HSE06 gives Ca2Cu(PO4)2 (P-1, #2) a theoretical bandgap energy of 4.3 eV.
r2SCAN predicts that ScTi2Zn3 (P4/mmm, #123) has a size of the Ti NMR quadrupolar coupling C_Q of 3.42 MHz and a highest ν_NQR(Ti) of 0.730 MHz.
r2SCAN+U gives RbNa2CrF6 (P2_1/c, #14) a formation enthalpy of -3.0 eV atom⁻¹.
r2SCAN+rVV10 gives AgInCr4Te8 (F-43m, #216) a number of electrons in occupied 4d states per Ag atom of 9.9, a normalized first moment of the occupied Ag 4d projected density of states about E_F of -4.33 eV, a number of electrons in occupied 5s states per In atom of 1.1, a normalized first moment of the occupied In 5s projected density of states about E_F of -6.68 eV, a number of electrons in occupied 5p states per In atom of 1.7 and a number of electrons in occupied 3d states per Cr atom of 4.8.